Compound	Space group	System	Theory	Result
NbNi₈	I4/mmm	-	MACE-MPA-0 (machine-learned potential)	C44 119.3 GPa; Poisson's ratio ν_H in the Hill approximation 0.319; longitudinal sound velocity v_l (polycrystalline) 6.038 km/s; isotropic aggregate V_S 3.111 km/s; Debye temperature derived from elastic moduli 457.8 K
CaMnCr₄Se₈	F4̄3m	+1% strain applied along the [111] axis	PET-OMat-S (machine-learned potential)	volume per atom 23.2 Å3/atom